Computed values

When interstitial-type O defect near the boundary of non-crystalline Al2O3 on non-crystalline InGaZn4O7 (7.0 Å into the amorphous InGaZn4O7 from interface 2, bonded to 1 In + 3 Zn at charge +2, bonded to 1 Ga + 2 In + 1 Zn at charge -2) is calculated with HISS (remark: one site in one model; a metastable level in HSE06; the glass itself may hold the carrier; the defect moves or rebonds away from this site; the same calculation in HSE06 missed its lab check), the thermodynamic transition level ε(0/-1) relative to the valence band maximum of amorphous InGaZn4O7 is 2.41 eV.
When N on O's site with added H near the interface of amorphous HfO2 on amorphous InGaZn4O7 (6.7 Å into the amorphous InGaZn4O7 from interface 1) is calculated with r2SCAN (remark: one site in one model; a metastable level in HSE06; the glass itself may hold the carrier; the passivant doesn't stay bonded at the defect; includes a wider rearrangement of the stack; its depth differs with its charge; the same calculation in HSE06 missed its lab check), the thermodynamic transition level ε(+3/+2) relative to the valence band maximum of amorphous InGaZn4O7 is 0.63 eV and the thermodynamic transition level ε(+2/+1) relative to the valence band maximum of amorphous InGaZn4O7 is 0.94 eV.